{"formula": "Cl diffusion along the coincidence interface of Ir(111) with two sheets of graphene", "case": "supercell with 13:16 surface unit cells, rotation angle 13.9°, in-plane strains in graphene of -0.5% and -0.5%", "xc": "RPBE+D4", "remark": "the same calculation in r2SCAN missed its lab check; an idealized interface; its electronic state is unsure; its dispersion energy is unsure", "energy of the pair of substitutional Cl and a vacancy on Ir sites above the most stable state of Cl there [eV]": 1.60, "energy of the Cl interstitial or interstitialcy above the most stable state of Cl there [eV]": 0.00}